NiMn5N5 (space group P4/mmm, No. 123) | r2SCAN | G: 116 GPa | E: 293 GPa
Mn2Si (space group P4/nmm) | r2SCAN | G: 60 GPa | E: 153 GPa
Bi3Pt3O11 (space group Pn-3) | r2SCAN | G: 64 GPa | E: 170 GPa
PbTh2O2 (space group P-3m1, No. 164) | r2SCAN | G: 35 GPa | E: 96 GPa
Th4GeSi (space group I422, No. 97) | r2SCAN | G: 44 GPa | E: 111 GPa
Y2Ge3 (space group Immm) | r2SCAN | G: 51 GPa | E: 126 GPa
LiCu2Sn (space group Fm-3m) | r2SCAN | G: 34 GPa | E: 90 GPa
MgGeN2 (space group I-42d) | r2SCAN | G: 87 GPa | E: 222 GPa